Simulation summary

With r²SCAN with HSE06's shift, we obtain for amorphous Al58Si26K16 oxide (remark: a learned potential made the glass) a calculated Tauc gap of 5.85 eV and a refractive index at 633 nm of 1.534.
With r²SCAN with HSE06's shift, we obtain for Ge21Te74Se5 glass (at.%) (remark: a learned potential made the glass) a refractive index at 1550 nm of 4.498.